Simulation summary

r2SCAN+rVV10 predicts that CuInSe2 in P3m1 has a rms displacement along one axis at 298 K (Cu) of 0.149 Å, a rms displacement along one axis at 298 K (In) of 0.120 Å and a rms displacement along one axis at 298 K (Se) of 0.117 Å.